First-principles data

| Compound | Space group | System | Theory | Remark | Result |
|---|---|---|---|---|---|
| (001) Fe5Co6Si surface | Immm | t_film = 17.7 Å | DFT-r2SCAN | - | density of states within about 0.2 eV of the Fermi level 0.357 states/eV per atom; spin polarisation near the Fermi level -22.60 %; largest spin moment on one atom 3.202 μB |
| Sc6In2O | Fm-3m | neutral native In interstitial (In_i), simulation box of 36 atoms | DFT (LDA) | - | density of states within about 0.4 eV of the Fermi level 1.036 states/eV per atom |
| TiBr2 | C2/m | ultrathin sheet, 3L | r2SCAN+D3(BJ) | - | mean distance to the nearest neighbour 2.589 Å; height between the outermost atoms 17.19 Å; mean spacing of the layers 6.706 Å |
| C54 TiSi2 | Fddd | (110) surface, 8.2 Å film | PET-OMat-S (machine-learned potential) | - | surface energy 2.16 J/m2 |
| Cs4Co2SeS3F2 | Cm | - | DFT-HSE06 | doubtful | electron effective mass 1.01 m_e |
| Sc4HfN5 | Immm | - | DFT-r2SCAN | - | density of states within about 0.2 eV of the Fermi level 0.137 states/eV per atom |
| NiIn2 | Fddd | - | DFT-PBEsol | - | bulk modulus 98 GPa |
| Sc5SiS5 | C2/m | - | DFT-HSE06 | - | calculated band gap 0.00 eV |